Simulation summary

[PBEsol on HSE06 geometries] HfZrO4 [Pc, No. 7], Al_Hf–Al_Hf pair, polar orthorhombic phase, Hf and Zr in alternate (001) planes, charge -1, spin 1/2, about C1 symmetry, nucleus: O with 1 Al at 1.86 Å, 1 Zr at 2.17 Å and 1 Hf at 2.26 Å, 2.86 Å from the atom with the most spin (remark: this charge is never the stable one): isotropic ¹⁷O hyperfine coupling a = -4.95 MHz, axial ¹⁷O hyperfine coupling b (A∥ = a + 2b) = -8.35 MHz, quadrupole coupling eQVzz/h of ¹⁷O = 2.08 MHz, net spin on the atom (in its Voronoi cell) = 0.052 electrons
[r2SCAN on HSE06 geometries] MgO, Ga_Mg, charge 0, spin 1/2, about Oh symmetry, nucleus: O with 6 Mg at 2.10 to 2.11 Å, 4.71 Å from the atom with the most spin, mean of 24 alike (remark: this charge is never the stable one; in a test radical the isotropic part was over 25% off the all-electron value): isotropic ¹⁷O hyperfine coupling a = -6.15 MHz, axial ¹⁷O hyperfine coupling b (A∥ = a + 2b) = -0.22 MHz
[HSE06] baddeleyite (ZrO2), Se_O, charge +3, spin 1/2, on the O site with 3 Zr at a mean 2.09 Å, about C1 symmetry, nucleus: O with 1 Se at 1.90 Å and 3 Zr at 2.23 to 2.26 Å, 1.9 Å from the atom with the most spin (remark: this charge is never the stable one): isotropic ¹⁷O hyperfine coupling a = -21.7 MHz, axial ¹⁷O hyperfine coupling b (A∥ = a + 2b) = -15.7 MHz, quadrupole coupling eQVzz/h of ¹⁷O = -6.30 MHz, field-gradient asymmetry η = 0.20, net spin on the atom (in its Voronoi cell) = 0.086 electrons, net s spin on the atom (in its PAW sphere) = 0.003 electrons
[r2SCAN on HSE06 geometries] hexagonal La2O3 [P-3m1], Y on La's site next to interstitial H, charge 0, spin 1/2, about Cs symmetry, nucleus: O with 4 La at 2.35 to 2.43 Å and 1 H at 2.48 Å, 2.48 Å from the atom with the most spin (remark: this charge is never the stable one; in a test radical the isotropic part was over 25% off the all-electron value): isotropic ¹⁷O hyperfine coupling a = -13.1 MHz, axial ¹⁷O hyperfine coupling b (A∥ = a + 2b) = -9.69 MHz
[HSE06] bixbyite In2O3 [Ia-3, No. 206], O_i–Hf_In pair, charge 0, spin 1/2, on the In site with 6 O at a mean 2.19 Å, about C1 symmetry, nucleus: O with 1 Hf at 2.07 Å, 1 O at 2.09 Å and 2 In at 2.09 to 2.19 Å, 2.09 Å from the atom with the most spin (remark: this charge is never the stable one): isotropic ¹⁷O hyperfine coupling a = -78.1 MHz, axial ¹⁷O hyperfine coupling b (A∥ = a + 2b) = -64.6 MHz, quadrupole coupling eQVzz/h of ¹⁷O = -3.83 MHz, field-gradient asymmetry η = 0.19, net spin on the atom (in its Voronoi cell) = 0.389 electrons, net s spin on the atom (in its PAW sphere) = 0.012 electrons
[PBEsol on HSE06 geometries] alpha-Al2O3 [R-3c, No. 167], N_O–Mg_Al pair, charge 0, spin 1, about C1 symmetry, nucleus: O with 3 Al at 1.83 to 1.94 Å and 1 Mg at 2.07 Å, 2.7 Å from the atom with the most spin: isotropic ¹⁷O hyperfine coupling a = -4.19 MHz, axial ¹⁷O hyperfine coupling b (A∥ = a + 2b) = -6.00 MHz, net spin on the atom (in its Voronoi cell) = 0.070 electrons
[PBEsol on HSE06 geometries] beta-Ga2O3, Zn_Ga–F_O pair, charge +1, spin 1/2, on the Ga site with 4 O at a mean 1.84 Å and the O site with 3 Ga at a mean 1.91 Å, about C1 symmetry, nucleus: O with 2 Ga at 1.90 to 2.03 Å and 1 Zn at 1.96 Å, with the most spin: isotropic ¹⁷O hyperfine coupling a = -36.9 MHz, axial ¹⁷O hyperfine coupling b (A∥ = a + 2b) = -75.7 MHz, quadrupole coupling eQVzz/h of ¹⁷O = -4.25 MHz, net spin on the atom (in its Voronoi cell) = 0.489 electrons
[DD-PBE0 on HSE06 geometries] HfSiO4 [I41/amd, No. 141], H_i–La_Hf pair, charge +1, spin 1/2, about C1 symmetry, nucleus: O with 1 Si at 1.65 Å and 1 Hf at 2.08 Å, with the most spin (remark: the defect's images may have set the spin's place): isotropic ¹⁷O hyperfine coupling a = -61.0 MHz, axial ¹⁷O hyperfine coupling b (A∥ = a + 2b) = -91.3 MHz, quadrupole coupling eQVzz/h of ¹⁷O = -9.15 MHz, net spin on the atom (in its Voronoi cell) = 0.555 electrons
[DD-PBE0 on HSE06 geometries] monoclinic HfO2 [P21/c, No. 14], Zr_Hf–Ti_Hf pair, charge -2, spin 1, about C1 symmetry, nucleus: O with 3 Hf at 2.09 to 2.18 Å and 1 Ti at 2.29 Å, 2.29 Å from the atom with the most spin: isotropic ¹⁷O hyperfine coupling a = 1.66 MHz, axial ¹⁷O hyperfine coupling b (A∥ = a + 2b) = 0.48 MHz, quadrupole coupling eQVzz/h of ¹⁷O = -0.59 MHz, net spin on the atom (in its Voronoi cell) = 0.029 electrons
[PBEsol on HSE06 geometries] ZnO, Mo_Zn, charge +2, spin 1, about C3v symmetry, nucleus: O with 1 Mo at 1.91 Å and 3 Zn at 2.05 to 2.13 Å, 1.91 Å from the atom with the most spin, mean of 3 alike: isotropic ¹⁷O hyperfine coupling a = 0.46 MHz, axial ¹⁷O hyperfine coupling b (A∥ = a + 2b) = -5.13 MHz, quadrupole coupling eQVzz/h of ¹⁷O = 2.32 MHz, net spin on the atom (in its Voronoi cell) = 0.070 electrons
[HSE06] rutile SnO2 [P42/mnm], Co on Sn's site, charge 0, spin 1/2, about D2h symmetry, nucleus: O with 1 Co at 1.92 Å and 2 Sn at 2.11 Å, 1.92 Å from the atom with the most spin, mean of 2 alike: isotropic ¹⁷O hyperfine coupling a = -2.08 MHz, axial ¹⁷O hyperfine coupling b (A∥ = a + 2b) = -11.8 MHz, quadrupole coupling eQVzz/h of ¹⁷O = 7.51 MHz, field-gradient asymmetry η = 0.74, net spin on the atom (in its Voronoi cell) = 0.003 electrons
[r2SCAN on HSE06 geometries] rutile TiO2 [P42/mnm, No. 136], Ir_Ti, charge +3, spin 1, about D2h symmetry, nucleus: O with 3 Ti at 1.94 to 2.00 Å, 4.56 Å from the atom with the most spin, mean of 8 alike (remark: the ground state is unsure; in a test radical the isotropic part was over 25% off the all-electron value): isotropic ¹⁷O hyperfine coupling a = -0.37 MHz, axial ¹⁷O hyperfine coupling b (A∥ = a + 2b) = -0.47 MHz
[PBEsol on HSE06 geometries] quartz (SiO2) [P3221, No. 154], Ga_Si–Ga_Si pair, charge -1, spin 1/2, about C1 symmetry, nucleus: O with 1 Si at 1.59 Å and 1 Ga at 1.78 Å, 2.84 Å from the atom with the most spin: isotropic ¹⁷O hyperfine coupling a = -3.69 MHz, axial ¹⁷O hyperfine coupling b (A∥ = a + 2b) = -10.7 MHz, quadrupole coupling eQVzz/h of ¹⁷O = -4.28 MHz, net spin on the atom (in its Voronoi cell) = 0.066 electrons